amorphous SiO2 with 4.1 F per nm², etch step (*O)SiF3 + *Si-F → *O-*Si + SiF4(g) (SiF4 leaving, with a neighbour's F; once the site has reacted with 2 HF), at the Si that starts bonded to F at 1.56, F at 1.57, F at 1.57 and O at 1.60 Å, whose 1.60 Å bond breaks, 1.45 nm² cell
functional: r2SCAN+rVV10
remark: this method missed its lab check on desorption; one patch of a glass that a learned potential made; one site of one small amorphous model; the surface is metastable, as it has a lower form
reaction energy (to the separated products): 2.62 eV
desorption energy of the gaseous product: 0.47 eV

surface reaction NH_ads + O_ads → OH_ads + N_ads on Ir(100)
functional: r2SCAN+rVV10//rev-vdW-DF2
remark: not checked against measurements
reaction energy (each species adsorbed separately): 0.25 eV

the reaction CH3NH2* → CH2NH2* + H* on Al-terminated D023-ZrAl3(110)
functional: RPBE//rev-vdW-DF2
remark: not checked against measurements
reaction energy (each species adsorbed separately): 0.03 eV

the reaction Al(N(CH3)2)3* + Ni(tmeda)Cl2* → Al(N(CH3)2)3Cl* + Ni(tmeda)Cl* on Al-terminated NiAl(100), tmeda: tetramethylethylenediamine
functional: RPBE//rev-vdW-DF2
remark: this method puts whole depositions too far uphill
reaction energy (each species adsorbed separately): 0.15 eV

CH3C(CH2)NC(CH2)NC(CH3)CH3* → CH3C(CH2)NC(CH2)NC(CH2)CH3* + H* on Al/Cu-terminated η2-CuAl(001) (axes b < c < a)
functional: r2SCAN+rVV10//rev-vdW-DF2
remark: not checked against measurements
reaction energy (each species adsorbed separately): 0.12 eV

SiBrI3* → SiI3* + Br* on the Si-terminated Mo5Si3(110) surface
functional: rev-vdW-DF2
remark: not checked against measurements
reaction energy (each species adsorbed separately): -0.44 eV

CH2N(CH2)CH2CH2N* dissociation to CH2N(CH)CH2CH2N* + H* on the CoSi2(110) surface exposing both Co and Si
functional: optB88-vdW//rev-vdW-DF2
remark: not checked against measurements
reaction energy (each species adsorbed separately): 0.12 eV

ring opening of adsorbed cyclo[CCCHCH2CHCCHCH] to CCHCH2CHCCHCHC* on Pt(111)
functional: RPBE//rev-vdW-DF2
remark: not checked against measurements
reaction energy (each species adsorbed separately): -0.81 eV

unpassivated, adsorbate-free Ge(001) surface, 2×1, reaction SiH2Cl2(g) → SiHCl2* + H* (dissociative adsorption; SiHCl2 goes to the B atom and H to the Ge atom) at the two atoms of one dimer (bare Ge and bare B), 2.56 nm² cell
functional: RPBE//r2SCAN+rVV10
remark: not checked against measurements
reaction energy (from the separated reactants to the product, at the best site found): -1.06 eV

CHOH* dissociation to HCO* + H* on the HfN(100) surface exposing both Hf and N
functional: RPBE//rev-vdW-DF2
remark: not checked against measurements
reaction energy (each species adsorbed separately): -1.46 eV

Cl elimination from adsorbed SiHCl3 to adsorbed SiHCl2 on Si-terminated PtSi(011) (lattice axes b < a < c) carrying 5.1 F/nm², 1.58 nm² cell
functional: optB88-vdW//rev-vdW-DF2
remark: not checked against measurements; the surface itself rearranges; the layer rearranges into a higher form than its reference, and a lower one may exist
reaction energy (each species adsorbed separately): 0.10 eV

reaction H2* → 2 H* on Al-terminated θ-CuAl2(001) precovered with 4.8 N(CH3)2 per nm², 1.46 nm² cell
functional: RPBE//rev-vdW-DF2
remark: not checked against measurements; the surface itself rearranges; the search may have missed a lower arrangement of the layer
reaction energy (each species adsorbed separately): 0.34 eV

clean Si(111)-2×2 with adatoms, reaction Sb(CH3)3(g) → Sb(CH3)2* + CH3* (dissociative adsorption; Sb(CH3)2 goes to the Si rest atom and CH3 to the Si adatom) at an adatom and the nearest rest atom (bare Si and bare Si), 1.54 nm² cell
functional: r2SCAN+rVV10
remark: not checked against measurements
reaction energy (from the separated reactants to the product): -2.60 eV

reaction [CH3][N]1[SiH]2[N]([CH3])[C]12[CH3]* → cyclo[C(CH3)N(CH3)SiHN(CH3)]* on Ni/Si-terminated NiSi(010) (axes b < a < c)
functional: rev-vdW-DF2
remark: not checked against measurements; a pose with a barely broken bond is lower
reaction energy (each species adsorbed separately): -0.13 eV

the reaction Ni(iPr-amd)* → Ni(CH3CH(CH3)NC(CH3)NC(CH3)CH3)* + H* on Al-terminated Ni2Al3(10-11), iPr-amd: N,N'-diisopropylacetamidinate
functional: r2SCAN+rVV10//rev-vdW-DF2
remark: this method puts whole depositions too far uphill
reaction energy (each species adsorbed separately): -0.17 eV

SiH3CH3(ads) → CH3(ads) + SiH3(ads) on Si-terminated MoSi2(112) (tetragonal phase) precovered with 12.1×10¹⁴ O atoms/cm², 1.24 nm² cell
functional: RPBE//rev-vdW-DF2
remark: not checked against measurements; the surface itself rearranges; the layer rearranges into a higher form than its reference, and a lower one may exist; the layer has a lower arrangement that the search missed; may include a further rebuilding of the surface
reaction energy (each species adsorbed separately): -0.23 eV